Computed values

According to GGA-PBEsol, Hf4ZrC5 [C2/m, #12] has a formation energy of -0.99 eV/atom.
According to PBE+D3(BJ), W3MoSe4Te4 [Pm, #6] has a formation energy of -0.35 eV/atom.
At the GGA-PBE level, PdCdO3 [Cc, #9] (remark: doubtful: it includes the strain energy of another functional's geometry) shows a formation energy of -0.37 eV/atom.
At the GGA-PBEsol level, MnP-type NiSi [Pnma, #62] shows a formation energy of -0.59 eV/atom. Measurements on it find a formation enthalpy of -20.6 kcal/mol (298 K).
At the GGA-PBE level, Al5Sb2PAs2 [Cm, #8] (remark: doubtful: it includes the strain energy of another functional's geometry) shows a formation energy of -0.35 eV/atom.
At the PET-OMat-S (machine-learned potential) level, Ge3Si3N8 [Pm, #6] shows a formation energy of -0.62 eV/atom.
According to GGA-PBEsol, MgY2GeSb [Pmc2_1, #26] has a formation energy of -0.82 eV/atom.
At the MACE-MPA-0+D3(BJ) (machine-learned potential) level, Al2GeSiO7 [Cm, #8] shows a formation energy of -2.77 eV/atom.